[r2SCAN+rVV10 shifted to the HSE06 gap] C7H13ClOPdS (P-1): refractive index extrapolated to infinite wavelength = 1.84, ε_inf = 3.38, refractive index at a wavelength of 589 nm = 1.89, long-wavelength Δn = 0.165, birefringence value (Δn) at λ = 589 nm = 0.202, constringence = 21